DFT results

With r²SCAN, we obtain for Sc₂SiSe (No. 141) (temperature: 600) a proportion of heat-carrying phonon scattering due to four-phonon interactions in an r2SCAN BTE calculation at 600 K of 16.1 % and a Λ at κ_cum/κL = 0.5 (r2SCAN phonon BTE, 600 K) of 15.9 nm.